DFT results

perovskite barium zirconium trisulfide, (100)-oriented surface, 7.1 Å film | DFT-PBEsol | surface energy γ 0.54 J m-2
AlCuNi (I4mm, no. 107), (110)-oriented surface, 6.2 Å film | DFT (r2SCAN) (remark: doubtful: it includes the strain energy of another functional's geometry) | surface energy γ 1.59 J m-2
LiSbTe₂ (P-3m1, no. 164), (10-10)-oriented surface, 14.8 Å film | DFT (r2SCAN) (remark: doubtful: it includes the strain energy of another functional's geometry) | surface energy γ 0.27 J m-2
Fe₂SbAsS₂ (P-1, no. 2), (010)-oriented surface, 5.4 Å film | DFT-PBEsol (remark: doubtful) | surface energy γ 1.04 J m-2
Mo₃TiCN (Imm2, no. 44), (100)-oriented surface, 8.5 Å film | DFT-PBE | surface energy γ 2.08 J m-2
GST-124 (R-3m, no. 166), (10-11)-oriented surface, 11.0 Å film | DFT-PBEsol | surface energy γ 0.34 J m-2
AgAu (R-3m, no. 166), (11-20)-oriented surface, 4.4 Å film | DFT-PBE | surface energy γ 0.91 J m-2
Ga4As3Sb (Cm), (010) surface, 6.1 Å film | SevenNet-l3i5 (machine-learned potential) | surface energy γ 0.46 J m-2